Calculated properties

monoclinic Mg<sub>2</sub>Hg<sub>2</sub>Zn<sub>3</sub>S<sub>7</sub> (space group Cm)
functional: HSE06
cell length a: 28.50 Å
lattice parameter b: 3.973 Å
c-axis length: 5.619 Å
ρ<sub>calc</sub>: 4.633 g cm⁻³
mean nearest-neighbor separation: 2.391 Å
cell angle beta (conventional cell): 101.3 °

hexagonal LaRh<sub>6</sub>Sn<sub>4</sub> (space group P-6m2), Pt-on-Rh substitution (Pt<sub>Rh</sub>) (12-fold site), substituted fraction x = 1/18
functional: r²SCAN
cell length a: 7.598 Å
c-axis length: 4.080 Å
⟨d<sub>NN</sub>⟩ (dopant site, 12-fold coordination): 2.982 Å
change in average atomic volume: 0.302 %

cubic ScTiIrNi (space group F-43m), Zn-on-Ni substitution (Zn<sub>Ni</sub>), substituted fraction x = 1/8
functional: r²SCAN
cell length a: 6.252 Å
⟨d<sub>NN</sub>⟩ (dopant site, 8-fold coordination): 2.750 Å
change in average atomic volume: 0.833 %

alpha-Sn (space group Fd-3m)
functional: r²SCAN
cell length a: 6.567 Å
ρ<sub>calc</sub>: 5.569 g cm⁻³
mean nearest-neighbor separation: 2.844 Å
mean bond length at the Sn site for 4-fold coordination: 2.844 Å
experiment: a = 6.489 Å (alpha), density = 5.75 g/cm³ (grey tin, 293 K)